SrZrO3 [Pnma]
functional: DD-RSH-CAM with spin-orbit coupling
calculated excess of the smallest direct bandgap over the fundamental bandgap at the DD-RSH-CAM level: 0.05 eV